Q: What does r²SCAN give for In3SnGeSbAs2 [R3m]?
A: The calculated band gap is 0.00 eV.

Task: estimate the HSE result for rhombohedral BeCrN2 [#160].
Answer: calculated band gap 1.01 eV

Q: What does r²SCAN give for triclinic BO5RuY [#2]?
A: The calculated band gap is 0.07 eV.

Task: estimate the r2SCAN+rVV10 result for triclinic Ni2S2Te [#2].
Answer: calculated band gap 0.00 eV